DFT-LDA run on AuAgZr10 [C2/m] finished: density of states N(E) averaged over approximately EF ± 0.4 eV = 1.300 states/eV per atom
GGA-PBEsol run on Ni3RuSi8 [Pm-3m], ε_biax = +0.8% in the (001) plane finished: density of states N(E) averaged over approximately EF ± 0.4 eV = 0.244 states/eV per atom, mean in-plane stress (negative in compression) = 1.110 GPa